Simulation summary

Calculations on a (100)-oriented tetragonal CoFe4Pt3 surface in I4/mmm (thickness t = 9.4 Å) with PBEsol yield a calculated band gap of 0.0 eV.

Calculations on a (110)-oriented slab of Al5Fe4Ir (about 8 Å thick, with zinc in place of the outermost aluminum) with HSE06 yield a calculated band gap of 0.0 eV.

Calculations on triclinic NbO5V in P-1 with PBEsol (remark: doubtful: it relaxed to a cell whose proportions differ from the given one's by over 8%) yield a calculated band gap of 1.6 eV.

Calculations on the (001) surface of ZrGa2Al3 in C2/c (7.8 Å film) with LDA yield a calculated band gap of 0.0 eV.

With HSE06, we obtain for the (101) surface of YGeS in P4/nmm (10.3 Å film) a calculated band gap of 0.0 eV.

With HSE06, we obtain for σ-Ni2O7P2 in P21/c (remark: not the ground state) a calculated band gap of 5.1 eV.

Calculations on MnRh3Ga2 in P2/m with HSE06 yield a calculated band gap of 0.0 eV.

Calculations on a (010)-oriented monoclinic As2BIn3Sb2 surface in Cm (thickness t = 4.2 Å) with r2SCAN yield a calculated band gap of 1.4 eV.

Calculations on hexagonal Hf6MnP2 in P-62m with PBEsol yield a calculated band gap of 0.0 eV.

Calculations on a 2D slab of monoclinic ordered MoSe0.5Te1.5 in Pm (thickness of 3 layers) with rVV10 yield a calculated band gap of 0.0 eV.

With LDA, we obtain for MoCu4 in I4/mmm a calculated band gap of 0.0 eV.

With HSE06, we obtain for a (110)-oriented orthorhombic ordered Ga0.5In0.5As surface in Pmc21 (thickness t = 10.7 Å) a calculated band gap of 1.4 eV. In experiments on bulk Ga0.5In0.5As (alloy, F-43m), the band gap is 0.75 eV.